DFT results

At the PET-OMat-S (machine-learned potential) level, neutral antisite Ta on the Sc sublattice in orthorhombic Al$_{3}$Sc$_{2}$Ta$_{2}$ [Cmmm] (28-atom host supercell, chemical potentials taken from the elemental phases) shows a ΔE$_{f}$ of 0.64 eV. According to MACE-MPA-0 (machine-learned potential), a neutral Nb vacancy defect in orthorhombic BaNb$_{2}$O$_{6}$Ta [Amm2] (30-atom host supercell, chemical potentials taken from the elemental phases) has a ΔE$_{f}$ of -2.47 eV. At the DFT-PBEsol level, a neutral Ti vacancy defect in orthorhombic ordered Zr$_{0.5}$Ti$_{0.5}$N [Pmmn] (32-atom host supercell, chemical potentials taken from the elemental phases) (remark: doubtful: it includes the strain energy of another functional's geometry) shows a ΔE$_{f}$ of 3.80 eV. According to PET-OMAD-S (machine-learned potential), a neutral N vacancy defect (next to 3 Ti and 3 Zr) in trigonal HfN$_{3}$TiZr [P3m1] (24-atom host supercell, chemical potentials taken from the elemental phases) has a ΔE$_{f}$ of 2.97 eV. At the r2SCAN+rVV10 level, a neutral Te vacancy defect (site 1 of 3) in trigonal ordered W$_{0.5}$Mo$_{0.5}$S$_{0.5}$Te$_{1.5}$ [P3m1] (24-atom host supercell, chemical potentials taken from the elemental phases) (remark: doubtful: it includes the strain energy of another functional's geometry) shows a ΔE$_{f}$ of 2.45 eV. At the PW91 level, neutral antisite Zn on the Hf sublattice in C15 HfZn$_{2}$ (24-atom simulation cell, Hf-rich chemical potentials) (remark: doubtful: it includes the strain energy of another functional's geometry) shows a ΔE$_{f}$ of 0.68 eV. At the DFT-PBE level, a neutral Nb vacancy defect in orthorhombic NbW [Cmmm] (32-atom simulation cell, W-rich chemical potentials) shows a ΔE$_{f}$ of 3.54 eV. According to DFT-PBEsol, a neutral P vacancy defect (next to 2 P and 2 Ta) in monoclinic P$_{4}$Ta [C2/c] (30-atom simulation cell, Ta-rich chemical potentials) has a ΔE$_{f}$ of 2.63 eV. According to DFT-PBEsol, a neutral Ga-on-As antisite (site 6 of 7) in Ga4Al3As7 [R3m] (56-atom cell, from the pure elements) (remark: doubtful) has a ΔE$_{f}$ of 2.61 eV. According to DFT-PBE, neutral antisite Se on the S sublattice (site 2 of 2) in monoclinic ordered PbS$_{0.8}$Se$_{0.2}$ [C2/m] (30-atom host supercell, chemical potentials taken from the elemental phases) (remark: doubtful: it includes the strain energy of another functional's geometry) has a ΔE$_{f}$ of 0.10 eV. According to r2SCAN+D3(BJ), a neutral Ga self-interstitial in beta-GaS [P6$_{3}$/mmc] (32-atom simulation cell, Ga-rich chemical potentials) (remark: doubtful: it includes the strain energy of another functional's geometry) has a ΔE$_{f}$ of 2.13 eV. According to DFT-PBE, a neutral I self-interstitial in CsCl-type CsI [Pm-3m] (32-atom simulation cell, Cs-rich chemical potentials) has a ΔE$_{f}$ of 4.23 eV. According to WC, a neutral P vacancy defect (next to 3 Mo and 3 Ta) in trigonal MoP$_{3}$TaW [P3m1] (24-atom host supercell, chemical potentials taken from the elemental phases) (remark: doubtful: it includes the strain energy of another functional's geometry) has a ΔE$_{f}$ of 3.89 eV. According to DFT (r2SCAN), a neutral In vacancy defect (next to 2 As and 2 P) in orthorhombic AsIn$_{3}$PSb [Imm2] (30-atom host supercell, chemical potentials taken from the elemental phases) has a ΔE$_{f}$ of 3.93 eV. According to PET-MAD-S 1.6 (machine-learned potential), a neutral Ti-on-In antisite in Ti2InC [P63/mmc] (32-atom cell, from the pure elements) has a ΔE$_{f}$ of 1.09 eV. At the PET-OMat-S (machine-learned potential) level, the neutral C interstitial in tetragonal CsO$_{2}$ [I4/mmm] (biaxially strained by -2% in the (001) plane, supercell of 24 atoms, cesium-rich) shows a ΔE$_{f}$ of -3.74 eV.